| Compound | Space group | Case | Functional | Remark | Result |
|---|---|---|---|---|---|
| Mn6FePt | P4/mmm | - | PBEsol | doubtful: the cells may be in different spin or electronic states, so their differences needn't come from the stated change | length of lattice vector a 3.580 angstrom; c-axis lattice parameter 7.064 angstrom |
| 2H-MoS2 | P63/mmc | Si substituting for Mo, 1 in 8 | rVV10 | - | length of lattice vector a 3.245 angstrom; c-axis lattice parameter 12.28 angstrom; average nearest-neighbor distance at the 6-coordinate dopant site 2.375 angstrom; atomic volume change ΔΩ/Ω0 0.686 % |
| cubic InZnLaMg | F-43m, #216 | - | r²SCAN | - | length of lattice vector a 7.316 angstrom |
| orthorhombic AlNi4Ca2Si3 | C222, #21 | - | r²SCAN | - | length of lattice vector a 5.577 angstrom; lattice constant b 5.601 angstrom; c-axis lattice parameter 9.767 angstrom |
| HfMoO4 | I41/amd | Sb substituting for Mo, 1 in 4 | r²SCAN | - | length of lattice vector a 5.025 angstrom; c-axis lattice parameter 10.07 angstrom; average nearest-neighbor distance at the 8-coordinate dopant site 2.228 angstrom; atomic volume change ΔΩ/Ω0 1.984 % |
| A15 PtMo3 | Pm-3n, #223 | Ir on the Pt site, with 12.5% iridium | r²SCAN | - | length of lattice vector a 4.983 angstrom; average nearest-neighbor distance at the 12-coordinate dopant site 2.777 angstrom; atomic volume change ΔΩ/Ω0 -0.080 % |
| orthorhombic AlInLa | Pnma, #62 | - | r²SCAN | - | length of lattice vector a 7.641 angstrom; lattice constant b 4.648 angstrom; c-axis lattice parameter 8.844 angstrom |
| triclinic Sn5CdO6 | P1, #1 | Bi on the Sn site (site 3 of 5), site fraction 1/15 | r²SCAN+D3(BJ) | - | length of lattice vector a 5.384 angstrom; lattice constant b 5.872 angstrom; c-axis lattice parameter 7.500 angstrom; average nearest-neighbor distance at the 4-coordinate dopant site 2.238 angstrom; atomic volume change ΔΩ/Ω0 0.379 % |
| rhombohedral Ni3Mg5O8 | R-3m, #166 | - | r²SCAN | - | length of lattice vector a 5.929 angstrom; c-axis lattice parameter 14.43 angstrom |
| rhombohedral AlCr3Mn2Se8 | R-3m, #166 | As on the Se site (next to 3 Cr and 1 Mn), site fraction 1/16 | r²SCAN | - | length of lattice vector a 7.525 angstrom; c-axis lattice parameter 18.47 angstrom; average nearest-neighbor distance at the 4-coordinate dopant site 2.522 angstrom; atomic volume change ΔΩ/Ω0 -0.546 % |
| Ni2VS4 | Imma | Fe substituting for Ni (4-fold site), 1 in 8 | PBEsol | - | length of lattice vector a 6.458 angstrom; lattice constant b 6.897 angstrom; c-axis lattice parameter 9.396 angstrom; average nearest-neighbor distance at the 4-coordinate dopant site 2.104 angstrom; atomic volume change ΔΩ/Ω0 -0.054 % |
| antiperovskite SnCa3O | - | P on the Sn site, site fraction 1/8 | r²SCAN | - | length of lattice vector a 4.794 angstrom; average nearest-neighbor distance at the 12-coordinate dopant site 3.375 angstrom; atomic volume change ΔΩ/Ω0 -1.506 % |